Computed values

Na2ScNpS4 in #10
functional: r²SCAN
spin splitting between the valence band edges: 2.16 eV
conduction band edge splitting ΔEc between spin channels: 0.22 eV

Ba2ScF8 in #12
functional: r²SCAN
spin splitting between the valence band edges: 0.02 eV
conduction band edge splitting ΔEc between spin channels: 6.09 eV

LiSrAmTeO6 in #7
functional: r²SCAN
spin splitting between the valence band edges: 1.86 eV
conduction band edge splitting ΔEc between spin channels: 1.90 eV

Rb2KUF6 in #14
functional: r²SCAN+U
spin splitting between the valence band edges: 5.93 eV
conduction band edge splitting ΔEc between spin channels: 0.11 eV

NiCr3(SO4)6 in #146
functional: r²SCAN+U
spin splitting between the valence band edges: 0.29 eV
conduction band edge splitting ΔEc between spin channels: 2.99 eV

V2Se3 in P1
functional: r²SCAN
spin splitting between the valence band edges: 0.35 eV
conduction band edge splitting ΔEc between spin channels: 0.53 eV

Rb2PbPu3O12 in #2
functional: r²SCAN+U
spin splitting between the valence band edges: 0.30 eV
conduction band edge splitting ΔEc between spin channels: 0.04 eV

C6H20CuNiO16 in #2
functional: r²SCAN+U+rVV10
spin splitting between the valence band edges: 0.33 eV
conduction band edge splitting ΔEc between spin channels: 2.53 eV

Ba2PbAmO6 in #2
functional: r²SCAN
spin splitting between the valence band edges: 1.53 eV
conduction band edge splitting ΔEc between spin channels: 1.15 eV

CrV(PO4)2 in #1
functional: r²SCAN+U
spin splitting between the valence band edges: 0.06 eV
conduction band edge splitting ΔEc between spin channels: 0.09 eV

Na4Ni5(PO4)2(P2O7)2 in #14
functional: r²SCAN+U
spin splitting between the valence band edges: 0.19 eV
conduction band edge splitting ΔEc between spin channels: 0.00 eV

RbLi2PuCl6 in R-3
functional: r²SCAN+U
spin splitting between the valence band edges: 1.95 eV
conduction band edge splitting ΔEc between spin channels: 1.67 eV

Ni4B2S6O25 in P-3
functional: r²SCAN+U
spin splitting between the valence band edges: 0.17 eV
conduction band edge splitting ΔEc between spin channels: 2.07 eV

NbV3(PO4)6 in #1
functional: r²SCAN+U
spin splitting between the valence band edges: 1.08 eV
conduction band edge splitting ΔEc between spin channels: 0.22 eV

Y3VO5(OH)3 in P21/m
functional: r²SCAN+U
spin splitting between the valence band edges: 1.92 eV
conduction band edge splitting ΔEc between spin channels: 0.67 eV

SrAl3(BO3)4 in #155
functional: r²SCAN
spin splitting between the valence band edges: 0.04 eV
conduction band edge splitting ΔEc between spin channels: 6.84 eV